Computed values

At the r2SCAN meta-GGA level, rhombohedral F12 Rb6 Sn1 (#148) shows an electron occupation of the 4p subshell per rubidium atom of 6.0, an occupied Rb 4p band centre relative to EF of -8.01 eV, an electron occupation of the 5s subshell per tin atom of 0.5, an occupied Sn 5s band centre relative to EF of -6.82 eV, an electron occupation of the 5p subshell per tin atom of 0.7 and an occupied Sn 5p band centre relative to EF of -4.63 eV.

At the r2SCAN meta-GGA level, orthorhombic As1 Pd2 Pt1 (#63) shows a reflectivity at 450 nm of 46 %, a reflectivity at 550 nm of 54 %, a reflectivity at 633 nm of 57 % and a reflectivity at 650 nm of 57 %.